Computed values

| compound | case | theory | remark | result |
|---|---|---|---|---|
| additional C atom in a-Ti35Si22N43 | ensemble average over cells, no zero-point contribution | RPBE on rescaled r²SCAN geometries | not checked against measurements; a most stable site has a host atom moved to another place, and a lower one may have been missed; a site's energy may be too low, if the glass itself settled; a cell of the glass isn't fully settled; a learned potential made the glass | solution energy at the most stable site per atom, relative to diamond -0.21 eV |
| additional N atom in a-TaC | not ZPE-corrected, lowest-energy site of one cell, surrounding Ta atoms at 1.92, 2.05 and 2.06 Å | PBEsol on rescaled r²SCAN geometries | not checked against measurements; a site's energy may be too low, if the glass itself settled; a most stable site has a host atom moved to another place, and a lower one may have been missed; a learned potential made the glass | ΔE_sol per atom from N2(g) at the lowest-energy site -2.05 eV |
| additional He atom in a-Ta2N | in one cell, at the most stable site, with nearby atoms Ta 2.20, N 2.23, N 2.40, N 2.49, Ta 2.78 Å away, without zero-point energy | RPBE on rescaled r²SCAN geometries | not checked against measurements; a learned potential made the glass | ΔE_sol,min per atom (He gas reference) 1.32 eV |
| additional F atom in a-Ta50C25N25 | one cell, most stable site, distances to neighboring Ta atoms 2.08, 2.14, 2.50 and 2.65 Å, without ZPE correction | r2SCAN | not checked against measurements; a learned potential made the glass | ΔE_sol per atom from F2(g) at the lowest-energy site -3.76 eV |
| additional B atom in a-Ti37Al27C36 | in one cell, at the most stable site, with nearby atoms C 1.55, C 1.63, Ti 2.19, Al 2.32, Al 2.33, Ti 2.33, Ti 2.48 Å away, without zero-point energy | PBEsol on rescaled r²SCAN geometries | not checked against measurements; a learned potential made the glass | ΔE_sol per atom at the most stable site, referenced to α-B (rhombohedral) -1.01 eV |